DFT results

WC predicts that LaBa3 [Fm-3m] (remark: without LO-TO splitting) has a highest zone-center phonon of 79 cm-1.
Stillinger-Weber (force field) predicts that Zn4SSe3 [P3m1] (at 3 GPa) (remark: without LO-TO splitting) has a highest zone-center phonon of 455 cm-1.
DFT (r2SCAN) predicts that Al3InP2Sb2 [Cm] (remark: without LO-TO splitting) has a highest zone-center phonon of 425 cm-1.
PET-MAD-S 1.6+D3(BJ) (machine-learned potential) predicts that Sn2ZrS3Se3 [P3m1] (remark: without LO-TO splitting) has a highest zone-center phonon of 336 cm-1.
HISS+SOC predicts that NaMg4Sb3 [P4/mmm] (at 2 GPa) (remark: without LO-TO splitting) has a highest zone-center phonon of 295 cm-1.
HSE12s predicts that SnSrK2Te4 [I-42m] (remark: without LO-TO splitting) has a highest zone-center phonon of 187 cm-1.
DFT (r2SCAN) predicts that GaYCO [P63mc] (remark: without LO-TO splitting) has a highest zone-center phonon of 662 cm-1.
DFT (r2SCAN) predicts that AuCuTlRbI4 [C2] (remark: without LO-TO splitting) has a highest zone-center phonon of 241 cm-1.
MACE-MPA-0+D3(BJ) (machine-learned potential) predicts that Sc2GeS4 [R-3m] (remark: without LO-TO splitting) has a highest zone-center phonon of 346 cm-1.
DFT-PBEsol predicts that Pt2Mn [Immm] (remark: not the ground state; without LO-TO splitting) has a highest zone-center phonon of 226 cm-1.
DFT-PBEsol gives magnesium boron nitride [P4/mmm] (-1.5% biaxial strain in the (001) plane) (remark: without LO-TO splitting) a highest zone-center phonon of 1755 cm-1.
DFT-PBEsol predicts that HfSi2GeO8 [Immm] (remark: without LO-TO splitting) has a highest zone-center phonon of 910 cm-1.
DFT-PBEsol predicts that Sc4N2SbTe [P-6m2] (remark: without LO-TO splitting) has a highest zone-center phonon of 456 cm-1.
PET-OMAD-S (machine-learned potential) gives GaCuGe [F-43m] (remark: without LO-TO splitting) a highest zone-center phonon of 184 cm-1.
WC predicts that GaTiSc2C [P4/mmm] (remark: without LO-TO splitting) has a highest zone-center phonon of 621 cm-1.
BEEF-vdW predicts that SnAgCu [P4/nmm] (remark: without LO-TO splitting) has a highest zone-center phonon of 166 cm-1.